{"formula": "Y6SnTe5", "sg": "C2/m", "xc": "r2SCAN+rVV10", "bandwidth of hyperbolic dispersion [eV]": 0.00, "interband ε2 averaged over 800–2500 nm": 3.4}
{"formula": "Pd6Fe2Ge", "sg": "Fmmm", "xc": "hybrid DFT (HSE06)", "calculated bandgap energy [eV]": 0.00}